Simulation summary

Q: What does DFT-PBEsol give for the Cu_Ni defect in NiPtCo (space group P3m1, no. 156) (dopant: Cu, 11.1%)?
A: The density of electronic states g(E) within roughly 0.4 eV on either side of the Fermi level is 1.173 states/eV per atom, the spin polarization ratio near the Fermi energy is -64.40 %, the net μ_spin per cell is 23.4 Bohr magnetons and the highest spin moment of any atom is 1.807 Bohr magnetons.

Task: estimate the DFT-r2SCAN result for NbTiC2 (space group P4/mmm, no. 123).
Answer: density of electronic states g(E) within roughly 0.4 eV on either side of the Fermi level 0.294 states/eV per atom

Q: What does DFT-PBE give for WC-type niobium nitride (biaxially strained by +1.5% in the (0001) plane)?
A: The density of electronic states g(E) within roughly 0.4 eV on either side of the Fermi level is 0.139 states/eV per atom.

Task: estimate the DFT-PBE result for Hf2CN (space group R-3m, no. 166).
Answer: density of electronic states g(E) within roughly 0.4 eV on either side of the Fermi level 0.213 states/eV per atom

Q: What does WC give for ordered Si2.5Ge0.5C2 (space group Cm, no. 8)?
A: The density of electronic states g(E) within roughly 0.4 eV on either side of the Fermi level is 0.099 states/eV per atom.

Q: What does DFT-PBE give for ordered In1.5Ga0.5Se3 (space group R3, no. 146) (remark: doubtful)?
A: The density of electronic states g(E) within roughly 0.4 eV on either side of the Fermi level is 0.052 states/eV per atom.

Q: What does DFT (LDA) give for PtAs (space group P63/mmc, no. 194)?
A: The density of electronic states g(E) within roughly 0.4 eV on either side of the Fermi level is 0.488 states/eV per atom.

Task: estimate the DFT-PBE result for Ni4ScN5 (space group P4/mmm, no. 123).
Answer: density of electronic states g(E) within roughly 0.4 eV on either side of the Fermi level 0.955 states/eV per atom, spin polarization ratio near the Fermi energy 0.93 % and highest spin moment of any atom 0.148 Bohr magnetons